compound	symmetry	case	theory	remark	result
Pd2Au6Al(100)	C2/m	21.1 Å film	r²SCAN+SOC	-	density of states within about 0.2 eV of the Fermi energy 0.316 states/eV per atom
Ba2SrMg(110)	P4mm	12.0 Å film	DFT (LDA)	doubtful	density of states within about 0.2 eV of the Fermi energy 0.999 states/eV per atom
MgLa2(001)	Cmcm	8.6 Å film	PBEsol+D3(BJ)	doubtful: the cells may differ in a second way, such as a distortion that only some of them made, so their differences needn't come from the stated change	density of states within about 0.2 eV of the Fermi energy 1.692 states/eV per atom
Hf2ZrC3(110)	I4/mmm	4.6 Å film	DFT (r2SCAN)	-	density of states within about 0.2 eV of the Fermi energy 0.076 states/eV per atom
BaFeRhP2(100)	I-4m2	5.8 Å film	DFT (r2SCAN)	-	density of states within about 0.2 eV of the Fermi energy 0.335 states/eV per atom; electron spin polarization in an energy window around EF -13.84 %; highest spin moment of any atom 2.333 Bohr magnetons
Ti4WRu3	P4/mmm	(110) surface, 4.3 Å film	DFT (PBEsol)	-	density of states within about 0.2 eV of the Fermi energy 0.987 states/eV per atom
Au2Sn2Sb	Cmc21	(010) surface, 18.8 Å film	DFT (r2SCAN)	-	density of states within about 0.2 eV of the Fermi energy 0.427 states/eV per atom
Fe4Zn3	-	(001)-oriented film, about 10 Å thick ({100} on the underlying cubic axes)	WC	-	density of states within about 0.2 eV of the Fermi energy 0.836 states/eV per atom; electron spin polarization in an energy window around EF 29.44 %; highest spin moment of any atom 2.177 Bohr magnetons
PdAu4Ag4(001)	I4/mmm	8.0 Å film	optPBE-vdW	doubtful: the k-mesh, or the interpolation on it, may be too coarse	density of states within about 0.2 eV of the Fermi energy 0.318 states/eV per atom
W6Ag(10-11)	R-3	7.8 Å film	DFT (r2SCAN)	-	density of states within about 0.2 eV of the Fermi energy 0.819 states/eV per atom
CaLa2Ni4Ga2	C2/m	-	MS-B86bl	-	density of states within about 0.2 eV of the Fermi energy 0.620 states/eV per atom
Ag3Cu7(101)	P4/mmm	8.4 Å film	DFT (r2SCAN)	-	density of states within about 0.2 eV of the Fermi energy 0.306 states/eV per atom
Sc6SiSe5(010)	C2/m	11.5 Å film	DFT (PBEsol)	-	density of states within about 0.2 eV of the Fermi energy 0.606 states/eV per atom
W6Mo(110)	C2/m	8.7 Å film	DFT (LDA)	-	density of states within about 0.2 eV of the Fermi energy 0.809 states/eV per atom
PtAgBi2(10-10)	P-3m1	11.5 Å film	HSE12	-	density of states within about 0.2 eV of the Fermi energy 0.310 states/eV per atom
Sr3Cu2Ge3(110)	Cmcm	7.9 Å film	vdW-DF3-opt1	-	density of states within about 0.2 eV of the Fermi energy 0.788 states/eV per atom
Cu4Zn4Al	I4/mmm	-	DFT (LDA)	-	density of states within about 0.2 eV of the Fermi energy 0.228 states/eV per atom
Pt2PdIn4	-	(10-11)-oriented film, about 7 Å thick (on the ordered crystal's own axes), with Al for the outermost In	hybrid DFT (HSE06)	doubtful	density of states within about 0.2 eV of the Fermi energy 0.297 states/eV per atom
AgMnSe2(11-20)	R3m	3.7 Å film	DFT (PBEsol)	not the ground state	density of states within about 0.2 eV of the Fermi energy 0.510 states/eV per atom; electron spin polarization in an energy window around EF -13.26 %; highest spin moment of any atom 3.507 Bohr magnetons
Ta3Mo2	I4/mmm	-	N12	-	density of states within about 0.2 eV of the Fermi energy 0.902 states/eV per atom
Pd4Au3Al(100)	I4/mmm	4.1 Å film	WC	doubtful	density of states within about 0.2 eV of the Fermi energy 0.282 states/eV per atom
TiVCrMn	F-43m	(110) surface, 8.2 Å film	r²SCAN+rVV10	-	density of states within about 0.2 eV of the Fermi energy 1.220 states/eV per atom
UIrAl(10-10)	P-62m	11.8 Å film	DFT (PBEsol)	-	density of states within about 0.2 eV of the Fermi energy 1.861 states/eV per atom; electron spin polarization in an energy window around EF 56.33 %; highest spin moment of any atom 1.932 Bohr magnetons
MnB4	-	(010) film, about 11 Å thick, with Al for the outermost B	DFT (PBEsol)	-	density of states within about 0.2 eV of the Fermi energy 0.344 states/eV per atom; electron spin polarization in an energy window around EF 25.17 %; highest spin moment of any atom 0.191 Bohr magnetons